According to r2SCAN+rVV10, ordered Mg0.5Hg0.5SnAs2 (space group I-4) (at T = 300 K) has an intragranular κ_lat along the a axis (grain size 100 nm) of 1.4 W/mK, an intragranular κ_lat along the b axis (grain size 100 nm) of 1.4 W/mK and a lattice thermal conductivity along the c axis within a single 100 nm grain of 1.0 W/mK. According to DFT (r2SCAN), fergusonite-type europium orthotantalate (at T = 300 K) has an intragranular κ_lat along the a axis (grain size 100 nm) of 4.7 W/mK, an intragranular κ_lat along the b axis (grain size 100 nm) of 3.1 W/mK and a lattice thermal conductivity along the c axis within a single 100 nm grain of 4.7 W/mK. At the r2SCAN+rVV10 level, Cu2MgSnTe4 (space group I-4) (at T = 300 K) shows an intragranular κ_lat along the a axis (grain size 100 nm) of 3.0 W/mK, an intragranular κ_lat along the b axis (grain size 100 nm) of 3.0 W/mK and a lattice thermal conductivity along the c axis within a single 100 nm grain of 2.6 W/mK. According to r2SCAN+rVV10, ordered CdSnSb0.5P1.5 (space group C2) (at T = 300 K) has an intragranular κ_lat along the a axis (grain size 100 nm) of 3.2 W/mK, an intragranular κ_lat along the b axis (grain size 100 nm) of 3.2 W/mK and a lattice thermal conductivity along the c axis within a single 100 nm grain of 3.5 W/mK. According to DFT (r2SCAN), Mg2GeO4 (space group Pnma) (at 300 K) has an intragranular κ_lat along the a axis (grain size 100 nm) of 3.5 W/mK, an intragranular κ_lat along the b axis (grain size 100 nm) of 6.4 W/mK and a lattice thermal conductivity along the c axis within a single 100 nm grain of 6.4 W/mK. At the DFT (r2SCAN) level, Ca3O18Sc2Se6 (space group R-3c) (at T = 300 K) shows an intragranular κ_lat along the a axis (grain size 100 nm) of 1.5 W/mK, an intragranular κ_lat along the b axis (grain size 100 nm) of 1.5 W/mK and a lattice thermal conductivity along the c axis within a single 100 nm grain of 1.0 W/mK. At the r2SCAN+rVV10 level, INbO2 (space group Pnma) (at T = 600 K) shows an intragranular κ_lat along the a axis (grain size 100 nm) of 0.45 W/mK, an intragranular κ_lat along the b axis (grain size 100 nm) of 4.5 W/mK and a lattice thermal conductivity along the c axis within a single 100 nm grain of 5.5 W/mK. According to r2SCAN+rVV10, ordered SnSe1.5S0.5 (space group Pm) (at T = 600 K) has an intragranular κ_lat along the a axis (grain size 100 nm) of 0.41 W/mK, an intragranular κ_lat along the b axis (grain size 100 nm) of 3.5 W/mK and a lattice thermal conductivity along the c axis within a single 100 nm grain of 3.3 W/mK. According to DFT (r2SCAN), AlLaO6Te (space group P-31c) (at T = 300 K) has an intragranular κ_lat along the a axis (grain size 100 nm) of 6.0 W/mK, an intragranular κ_lat along the b axis (grain size 100 nm) of 6.0 W/mK and a lattice thermal conductivity along the c axis within a single 100 nm grain of 4.3 W/mK. At the DFT (r2SCAN) level, Gd3InO6 (space group Cmc2_1) (at T = 600 K) shows an intragranular κ_lat along the a axis (grain size 100 nm) of 1.7 W/mK, an intragranular κ_lat along the b axis (grain size 100 nm) of 1.7 W/mK and a lattice thermal conductivity along the c axis within a single 100 nm grain of 2.2 W/mK. At the r2SCAN+rVV10 level, Al2SeTe2 (space group Imm2) (at T = 600 K) shows an intragranular κ_lat along the a axis (grain size 100 nm) of 3.1 W/mK, an intragranular κ_lat along the b axis (grain size 100 nm) of 2.0 W/mK and a lattice thermal conductivity along the c axis within a single 100 nm grain of 1.4 W/mK. At the r2SCAN+U level, FeCrF6 (space group R-3) (at 600 K) shows an intragranular κ_lat along the a axis (grain size 100 nm) of 3.7 W/mK, an intragranular κ_lat along the b axis (grain size 100 nm) of 3.7 W/mK and a lattice thermal conductivity along the c axis within a single 100 nm grain of 5.2 W/mK. According to DFT (r2SCAN), γ-erbium disilicate (at T = 300 K) has an intragranular κ_lat along the a axis (grain size 100 nm) of 3.8 W/mK, an intragranular κ_lat along the b axis (grain size 100 nm) of 3.5 W/mK and a lattice thermal conductivity along the c axis within a single 100 nm grain of 3.9 W/mK. At the DFT (r2SCAN) level, ordered Mg0.5Zn0.5S (space group P-4m2) (at T = 300 K) shows an intragranular κ_lat along the a axis (grain size 100 nm) of 10 W/mK, an intragranular κ_lat along the b axis (grain size 100 nm) of 10 W/mK and a lattice thermal conductivity along the c axis within a single 100 nm grain of 6.0 W/mK. At the DFT (r2SCAN) level, BBa2BrO3 (space group P-3m1) (at T = 300 K) shows an intragranular κ_lat along the a axis (grain size 100 nm) of 1.6 W/mK, an intragranular κ_lat along the b axis (grain size 100 nm) of 1.6 W/mK and a lattice thermal conductivity along the c axis within a single 100 nm grain of 0.74 W/mK. At the DFT (r2SCAN) level, CuTi2O2(PO4)2 (space group P21/c) (at 600 K) shows an intragranular κ_lat along the a axis (grain size 100 nm) of 2.1 W/mK, an intragranular κ_lat along the b axis (grain size 100 nm) of 2.2 W/mK and a lattice thermal conductivity along the c axis within a single 100 nm grain of 1.9 W/mK. According to r2SCAN+U, Co2MgO6Sb (space group R3) (at T = 300 K) has an intragranular κ_lat along the a axis (grain size 100 nm) of 8.3 W/mK, an intragranular κ_lat along the b axis (grain size 100 nm) of 8.3 W/mK and a lattice thermal conductivity along the c axis within a single 100 nm grain of 5.4 W/mK. According to r2SCAN+rVV10, delta-zinc chloride (at T = 300 K) has an intragranular κ_lat along the a axis (grain size 100 nm) of 0.83 W/mK, an intragranular κ_lat along the b axis (grain size 100 nm) of 0.68 W/mK and a lattice thermal conductivity along the c axis within a single 100 nm grain of 0.90 W/mK. At the r2SCAN+rVV10 level, Mg3MnTe4 (space group Pmn21) (at 300 K) shows an intragranular κ_lat along the a axis (grain size 100 nm) of 3.9 W/mK, an intragranular κ_lat along the b axis (grain size 100 nm) of 3.9 W/mK and a lattice thermal conductivity along the c axis within a single 100 nm grain of 4.2 W/mK. At the DFT (r2SCAN) level, mückeite (BiCuNiS3) (at T = 600 K) shows an intragranular κ_lat along the a axis (grain size 100 nm) of 0.79 W/mK, an intragranular κ_lat along the b axis (grain size 100 nm) of 1.1 W/mK and a lattice thermal conductivity along the c axis within a single 100 nm grain of 0.70 W/mK. According to r2SCAN+rVV10, indium monosulfide (space group R3m) (at T = 300 K) has an intragranular κ_lat along the a axis (grain size 100 nm) of 8.4 W/mK, an intragranular κ_lat along the b axis (grain size 100 nm) of 8.4 W/mK and a lattice thermal conductivity along the c axis within a single 100 nm grain of 0.97 W/mK. At the DFT (r2SCAN) level, ordered BeSn0.5Si0.5As2 (space group I-4) (at T = 300 K) shows an intragranular κ_lat along the a axis (grain size 100 nm) of 12 W/mK, an intragranular κ_lat along the b axis (grain size 100 nm) of 12 W/mK and a lattice thermal conductivity along the c axis within a single 100 nm grain of 8.9 W/mK. At the r2SCAN+U level, 2H delafossite silver cobalt oxide (at T = 600 K) shows an intragranular κ_lat along the a axis (grain size 100 nm) of 31 W/mK, an intragranular κ_lat along the b axis (grain size 100 nm) of 31 W/mK and a lattice thermal conductivity along the c axis within a single 100 nm grain of 12 W/mK. At the DFT (r2SCAN) level, B2C2Mg (space group Cmce) (at T = 600 K) shows an intragranular κ_lat along the a axis (grain size 100 nm) of 22 W/mK, an intragranular κ_lat along the b axis (grain size 100 nm) of 22 W/mK and a lattice thermal conductivity along the c axis within a single 100 nm grain of 4.1 W/mK. According to r2SCAN+rVV10, ScSe3Y (space group R3) (at T = 300 K) has an intragranular κ_lat along the a axis (grain size 100 nm) of 2.1 W/mK, an intragranular κ_lat along the b axis (grain size 100 nm) of 2.1 W/mK and a lattice thermal conductivity along the c axis within a single 100 nm grain of 1.7 W/mK. At the DFT (r2SCAN) level, CrCuO3SSr2 (space group P4/nmm) (at T = 300 K) shows an intragranular κ_lat along the a axis (grain size 100 nm) of 2.3 W/mK, an intragranular κ_lat along the b axis (grain size 100 nm) of 2.3 W/mK and a lattice thermal conductivity along the c axis within a single 100 nm grain of 0.82 W/mK. At the r2SCAN+rVV10 level, BaMg2Se3 (space group Immm) (at T = 300 K) shows an intragranular κ_lat along the a axis (grain size 100 nm) of 1.9 W/mK, an intragranular κ_lat along the b axis (grain size 100 nm) of 2.3 W/mK and a lattice thermal conductivity along the c axis within a single 100 nm grain of 1.1 W/mK. According to DFT (r2SCAN), Sr3IrO6 (space group R-3) (at 300 K) has an intragranular κ_lat along the a axis (grain size 100 nm) of 3.4 W/mK, an intragranular κ_lat along the b axis (grain size 100 nm) of 3.4 W/mK and a lattice thermal conductivity along the c axis within a single 100 nm grain of 2.8 W/mK. According to DFT (r2SCAN), enargite-type Cu3S4Sb (at T = 300 K) has an intragranular κ_lat along the a axis (grain size 100 nm) of 2.9 W/mK, an intragranular κ_lat along the b axis (grain size 100 nm) of 2.7 W/mK and a lattice thermal conductivity along the c axis within a single 100 nm grain of 3.0 W/mK. At the r2SCAN+U level, BaCuFeO5Y (space group P4mm) (at T = 600 K) shows an intragranular κ_lat along the a axis (grain size 100 nm) of 2.8 W/mK, an intragranular κ_lat along the b axis (grain size 100 nm) of 2.8 W/mK and a lattice thermal conductivity along the c axis within a single 100 nm grain of 1.1 W/mK. According to r2SCAN+rVV10, monoclinic germanium arsenide (at T = 600 K) has an intragranular κ_lat along the a axis (grain size 100 nm) of 1.4 W/mK, an intragranular κ_lat along the b axis (grain size 100 nm) of 8.7 W/mK and a lattice thermal conductivity along the c axis within a single 100 nm grain of 1.8 W/mK. At the r2SCAN+rVV10 level, LuRbSe2 (space group R-3m) (at T = 300 K) shows an intragranular κ_lat along the a axis (grain size 100 nm) of 3.1 W/mK, an intragranular κ_lat along the b axis (grain size 100 nm) of 3.1 W/mK and a lattice thermal conductivity along the c axis within a single 100 nm grain of 1.6 W/mK.